DFT results

ordered TlCl0.5I0.5 (P4/mmm)
functional: PBE
lowest zone-center optical phonon frequency (negative if imaginary): -33.63 cm^-1